First-principles data

HF adsorbed on Cu(100), with half a layer of Cl in fourfold hollows (c(2×2)), coverage 0.99 per nm², intact | r²SCAN+rVV10 | distortion energy of the surface on adsorption: 0.01 eV | deformation energy of the adsorbate: 0.00 eV | interaction energy of the deformed adsorbate and surface: -0.18 eV | nonlocal correlation contribution to the adsorption energy (dispersion): -0.07 eV | zero-point energy change upon adsorption (ΔZPE): 0.04 eV | highest harmonic vibrational frequency of the adsorbate: 3920 1/cm
Ge–Si oxidation by HO2⁻(aq) in SiGe modeled as the Ge(SiH3)(OH)2-SiH3 cluster, 3 further explicit waters, etchant at 1 mol/L, multistep oxidation | PBE0-D3(BJ)/SMD//B3LYP-D4 (remark: this method missed its lab check; the change with temperature is unreliable; another path, with a much lower barrier, may be taken instead; ωB97M-V's barriers for Ge and SiGe are far above those from measured etch rates) | common logarithm of the transition-state theory (TST) rate per bond per second in 1 molar etchant at 80 °C: 7.2
unimolecular decomposition CH2Br⁻ → Br + CH2⁻ in vacuum | ωB97M-V//ωB97X-D3(BJ) (remark: not checked against measurements) | dissociation energy at 0 K: 3.60 eV
OH-covered wurtzite CoO(0001) (5.7 bridging OH/nm²) as a model for the native oxide on Co, reaction O-H* + HfCp(OMe)3 → O-Hf(OMe)3* + CpH (HfCp(OMe)3 = (cyclopentadienyl)trimethoxohafnium), 1.40 nm² cell | optB88-vdW//r²SCAN+rVV10 (remark: r2SCAN+rVV10 missed its lab check on barriers; other bonds change too; this method nearly closes the oxide's gap) | apparent activation energy relative to the separated reactants: -1.47 eV
gas-phase reaction W(NtBu)2(NMe2)2 → W(NtBu)2H(NMe2) + MeN=CH2 | transition-state theory on ωB97M(2)//PBE0-D3(BJ) (remark: not checked against measurements) | log10 of the high-pressure-limit rate constant in s⁻¹ at 200 °C: -10.9 | log10 of the high-pressure-limit rate constant in s⁻¹ at 300 °C: -6.8 | log10 of the high-pressure-limit rate constant in s⁻¹ at 400 °C: -3.9
low quartz (silicon dioxide), P_Si–V_O pair, net spin 1 μB at charge +2 and 0 μB at charge +1, in a metastable form at charge +1 | hybrid DFT (HSE06) (remark: such values missed their lab check) | energy released on relaxing charge state +2 from the equilibrium geometry of charge state +1 to its own: 1.73 eV | Huang-Rhys parameter for charge state +2, from the relaxed geometry of charge state +1: 33 | ħω_eff, charge state q = +2, along the +2/+1 configuration coordinate: 46 meV | energy released on relaxing charge state +1 from the equilibrium geometry of charge state +2 to its own: 1.98 eV | Huang-Rhys parameter for charge state +1, from the relaxed geometry of charge state +2: 34 | ħω_eff, charge state q = +1, along the +2/+1 configuration coordinate: 52 meV
the transition state of the gas-phase oxidative addition Co(CO)2(NO) + Si2H6 → Co(SiH3)2(CO)2(NO), singlet path, step 2 of 2 | ωB97X-D3(BJ) (remark: spin-contaminated) | Mayer bond order of the longer additional N-Si bond between the two reactants: 0.15 | Hirshfeld charge of the first reactant fragment: 0.01 e
t-HfO2:Dy (P42/nmc) with 6.25% Dy on the cation sublattice and 1.56% charge-compensating V_O on the O sublattice, stress-free, one quasi-random Hf30Dy2O63 cell | hybrid DFT (HSE06) (remark: not checked against measurements; the tetragonal cell is distorted, and is tetragonal only on average) | direction-averaged optical permittivity: 4.39
amorphous InGaZnO_x (In/Ga/Zn molar ratio 2/2/1), O atom (bonded to 2 Ga and 1 Zn at 1.80 to 1.99 Å), defect-free, quenched sample 4 | LAK on r²SCAN geometries (remark: such values missed their lab check; a learned potential made the glass) | ¹⁷O quadrupole coupling C_Q (eQV_zz/h): 4.43 MHz
clean Mo(110) surface, surface Mo atom (bonded to 10 Mo, and to Al of the adsorbate; level with the adsorbate-free surface's top heavy atom; one of 2 alike) beside reacted AlCl3 (split into AlCl (on Mo) and 2 × Cl (on Mo)), coverage 0.89 per nm² | r²SCAN ΔSCF on r²SCAN+rVV10 geometries (remark: its lab check passed, but had no case like this; other products may be lower) | Mo 3d5/2 core-electron binding energy (CEBE) from EF on a scale anchored to one measured line: 227.53 eV | Mo 3d5/2 relative binding energy (substrate line set to zero): -0.36 eV | Mo 3d5/2 XPS shift due to initial-state effects, measured from the substrate's own peak: -0.32 eV | screening component of the substrate-referenced molybdenum 3d5/2 binding-energy shift: -0.04 eV
amorphous InGaZnO4 (cooled at 3 K/ps), Ga atom (bonded to 5 O; to 4 O without the defect; 2.77 Å from the defect) at interstitial H (charge -1; as a hydroxyl; nearest metals Ga at 2.2 Å, In at 2.5 Å, Zn at 2.6 Å, Ga at 2.7 Å and Ga at 2.8 Å) | DFT (r2SCAN) (remark: not checked against measurements; a learned potential made the glass; it may ionize in a larger cell; metals trap two of the electrons, and in HSE06 such forms are almost never as stable as charge +1; includes a lasting rearrangement of the glass; without the cell's charged background, about 0.2 eV higher per unit of positive charge; with the core hole its sign may differ) | initial-state gallium 1s core-electron binding energy minus its mean value in the film without defects: -0.05 eV | change in the atom's initial-state Ga 1s binding energy on introducing the defect: 0.16 eV
single gas-phase pair of neutral Ne and Pt atoms, lowest electronic state found, classical scattering by the repulsive part of the potential, by centre-of-mass energy | scalar-relativistic r²SCAN (remark: not checked against measurements) | transport cross section at 100 eV: 3.41 Å² | transport cross section at 300 eV: 2.09 Å² | transport cross section at 1000 eV: 1.09 Å² | transport cross section at 3000 eV: 0.540 Å²
gas-phase dissociative ionization e⁻ + SiMe3(SMe) → SiMe2(SMe) + CH3⁺ + 2 e⁻ | CCSD(T)//ωB97X-D3(BJ) (remark: not checked against measurements) | thermochemical onset at 0 K: 13.66 eV
adlayer of NiCp on Ni-terminated δ-Ni2Si(100) (axes b < a < c), 1.05 nm² cell | rev-vdW-DF2 | Φ at 1.0 adsorbates per nm²: 4.42 eV | average QTAIM (Bader) charge per adsorbate at 1.0 nm⁻²: -0.31 e | Φ at 1.9 adsorbates per nm²: 4.12 eV | average QTAIM (Bader) charge per adsorbate at 1.9 nm⁻²: -0.37 e | Φ at 3.8 adsorbates per nm²: 3.87 eV | average QTAIM (Bader) charge per adsorbate at 3.8 nm⁻²: -0.24 e
gas-phase reaction Al(CH2CHCH2)(C2H5)2 → Al(CH2CHCH2)(C2H5) + C2H5 | ωB97M(2)//PBE0-D3(BJ) (remark: not checked against measurements) | ΔrH(298 K): 314.8 kJ mol⁻¹
bare C54-TiSi2(001), surface Ti atom (bonded to 7 Si, and to Cl and 2 Si of the adsorbate; 0.1 Å above the adsorbate-free surface's top heavy atom) beside reacted Si2Cl6 (split into Cl2Si2 (on Si and Ti), 3 × Cl (on Ti) and Cl (on Si and Ti)), coverage 0.64 per nm² | r²SCAN ΔSCF on r²SCAN+rVV10 geometries (remark: its lab check passed, but had no case like this; the thin slab distorts; the surface is metastable, as it has a lower form; its calibration, in a metal, may not carry over; other products may be lower) | Ti 2p3/2 core-electron binding energy (CEBE) from EF on a scale anchored to one measured line: 454.01 eV